| compound | space group | case | functional | remark | result | experiment |
|---|---|---|---|---|---|---|
| hexagonal GaN | - | defect pair of an interstitial hydrogen atom and substitutional cadmium on the gallium site | r2SCAN | - | complex binding energy for (Cd_Ga-Hᵢ)⁰ formed from Cd_Ga¹⁻ + Hᵢ¹⁺ (energy released on pairing) 1.16 eV | - |
| (121) AuLi₃S₂ surface | #72 | terminated by a half layer of Au, with Li beneath | r2SCAN | - | theoretical surface band gap 2.39 eV | - |
| (011) Al₂NiPt₂ZnZr₃ surface | #38 | Pt-terminated, with Zr beneath | r2SCAN | - | E_vac − EF 4.5 eV | - |
| (100) Al₅NaO₁₂Ti₂ surface | #55 | O-terminated, with Ti, Al and 2 O beneath | r2SCAN | - | E_surf 1.9 J/m² | - |
| (0001) B₂Co₃Sc surface | #191 | terminated by a half layer of ScB₂, with 3 Co beneath | r2SCAN | - | direction-averaged surface stress (tensile positive) 0.0 N/m | - |
| (101̄) In₃Sc₂Te₆Y surface | #12 | terminated by 2 Te, with Te beneath | r2SCAN+rVV10 | - | E_surf 0.4 J/m² | - |
| bixbyite In₂O₃ | - | defect pair of substitutional nitrogen on the oxygen site and substitutional magnesium on the indium site | r2SCAN | - | metastable triple donor level (3+/2+) above Ev 0.05 eV; metastable donor level (1+/0) above Ev 1.63 eV; metastable acceptor level (0/1-) above Ev 1.38 eV | - |
| (101̄0) BeO surface | #176 | BeO-terminated, with Be beneath, from the bulk band edges | r2SCAN | - | E_vac − E_CBM 0.6 eV | BeO (P63mc): electron affinity 1.5 eV |
| orthorhombic Bi₂O₅Si | #36 | substitutional lead on the bismuth site | r2SCAN with HSE06 band edges | - | unpaired-electron count n_unp at a net charge of +1 0.00; unpaired-electron count n_unp at a net charge of 0 1; unpaired-electron count n_unp at a net charge of -1 0.00 | - |
| 4H-SiC | P63mc | B on Si's site next to a vacancy of Si | HSE06 | B_Si–v_Si(0) can rearrange into a lower defect; B_Si–v_Si can rearrange into a lower defect | acceptor level (0/1-) above Ev 1.03 eV; acceptor level (0/1-) below Ec 2.11 eV | - |
| S₄SnSr₂ | #40 | tin vacancy defect, growth conditions giving the lowest defect formation energy | r2SCAN+rVV10 with HSE06 band edges | further charges may be stable | formation energy for EF in the middle of the band gap 2.53 eV | - |
| (116) Bi₃O₂S₃ surface | #139 | Bi₂S-terminated, with Bi beneath, from the bulk band edges | HSE06 | - | E_vac − E_CBM 4.0 eV | - |